the study of a defect (r2SCAN+rVV10, against HSE06's band edges) gives hydrogen in an interstitial position (H_{i}) in realgar (As4S4) a ΔHf of the defect at EF = E_VBM + Eg/2 in its most favorable growth limit of 1.53 eV. the study of a defect (r2SCAN, against HSE06's band edges) predicts that copper in an interstitial position (Cu_{i}) in Al2 F1 La1 O5 Sr1 in #63 has a ΔHf of the defect at EF = E_VBM + Eg/2 in its most favorable growth limit of 4.85 eV and a formation energy of interstitial Cu at mid-gap, referenced to elemental Cu of 4.85 eV. the study of a defect (r2SCAN, against HSE06's band edges, with one trapped carrier's self-interaction removed) predicts that substitutional nitrogen on the oxygen site (N_{O}) in Hf1 O4 Sn2 in #135 has a ΔHf of the defect at EF = E_VBM + Eg/2 in its most favorable growth limit of 1.62 eV. the study of a defect (r2SCAN, against HSE06's band edges, with one trapped carrier's self-interaction removed) gives substitutional calcium on the lanthanum site (Ca_{La}) in La2 Mg1 Se1 Te3 in #62 a ΔHf of the defect at EF = E_VBM + Eg/2 in its most favorable growth limit of 0.27 eV.